formula & method & lattice thermal conductivity along the most conductive direction at 300 K (BTE, r2SCAN) [W/(m K)] \\
\hline
parsonsite (Pb$_{2}$UO$_{2}$(PO$_{4}$)$_{2}$) & DFT-r2SCAN & 1.29 \\